* Al₂Se₃ (space group Pnma, No. 62): HSE06 hybrid DFT calculated band-gap energy 2.28 eV [expt.: Al2Se3 (α): band gap = 3.1 eV]
* ThP₂O₇ (space group R3̄m, No. 166): HSE06 hybrid DFT calculated band-gap energy 7.05 eV
* Sc₂GeF₈ (space group Pm, No. 6): HSE06 hybrid DFT calculated band-gap energy 4.99 eV
* K2NiF4-type Sr₂MnO₄: r2SCAN+U calculated band-gap energy 1.22 eV
* Ac3SbTe3 (space group R3c): HSE06 hybrid DFT calculated band-gap energy 1.28 eV
* Ti₄NiBi₂ (space group I4/mcm, No. 140): r2SCAN+rVV10 calculated band-gap energy 0.00 eV
* wurtzite MgSe: HSE06 hybrid DFT calculated band-gap energy 3.69 eV [expt.: MgSe (zinc blende, F-43m): band gap = 4.05 eV (300 K)]
* Ni₂GeF₈ (space group C2/m, No. 12): r2SCAN+rVV10 calculated band-gap energy 2.45 eV
* BaSO₄ (space group I4₁/amd, No. 141): HSE06 hybrid DFT calculated band-gap energy 7.70 eV
* LuInIr₂S₆ (space group R3, No. 146): HSE06 hybrid DFT calculated band-gap energy 1.77 eV
* KRuO3 (space group P63/mmc): r2SCAN meta-GGA calculated band-gap energy 1.02 eV
* PdBrCl (space group P2₁, No. 4): G0W0 with spin-orbit coupling calculated band-gap energy 1.68 eV
* BeIF (space group P2₁/c, No. 14): an optimally tuned hybrid with spin-orbit coupling calculated band-gap energy 7.70 eV
* Cs2CuF6 (space group I4/mmm): HSE06 hybrid DFT calculated band-gap energy 2.12 eV
* AgAuBr4 (space group C2/c): r2SCAN+rVV10 calculated band-gap energy 0.66 eV
* Ca2ZnWO6 (space group I4/m): HSE06 hybrid DFT calculated band-gap energy 4.72 eV
* KMgP₃O₉ (space group R3, No. 146): HSE06 hybrid DFT calculated band-gap energy 7.51 eV
* CsClO₄ (space group I4₁/amd, No. 141): PBE0 calculated band-gap energy 8.39 eV
* Cs₄AsI (space group P4/mmm, No. 123): r2SCAN+rVV10 calculated band-gap energy 0.00 eV
* CaAlTaO₅ (space group C2/c, No. 15): an optimally tuned hybrid with spin-orbit coupling calculated band-gap energy 6.65 eV
* Sr₂Ag₂ZrS₅ (space group C2/m, No. 12): DD-r2SCANH with spin-orbit coupling calculated band-gap energy 1.39 eV
* CsInI₂ (space group R3̄m, No. 166): HSE06 hybrid DFT calculated band-gap energy 3.09 eV
* RbNaMoO₄ (space group P3, No. 143): r2SCANh calculated band-gap energy 5.88 eV
* Hf₃Zr₃N (space group P31m, No. 157): r2SCAN meta-GGA calculated band-gap energy 0.00 eV
* TlLuCdTe₃ (space group Cmcm, No. 63): HSE06 hybrid DFT calculated band-gap energy 1.77 eV
* Zr2AuAl3 (space group P63/mmc): r2SCAN meta-GGA calculated band-gap energy 0.00 eV
* LiFeF₄ (space group Cmmm, No. 65): r2SCAN+U calculated band-gap energy 3.47 eV
* La₂GdAs₂ (space group P3̄m1, No. 164): r2SCAN meta-GGA calculated band-gap energy 0.00 eV
* NaLi₃Te₂ (space group Pmn2₁, No. 31): r2SCAN meta-GGA calculated band-gap energy 3.13 eV
* Ba₈Mn₂O₉ (space group P3̄m1, No. 164): r2SCAN meta-GGA calculated band-gap energy 1.16 eV
* Bi₄SnTe₇ (space group P3̄m1, No. 164): HSE06 hybrid DFT calculated band-gap energy 0.68 eV
* Cs₂PoF₆ (space group Cmcm, No. 63): HSE06 hybrid DFT calculated band-gap energy 6.22 eV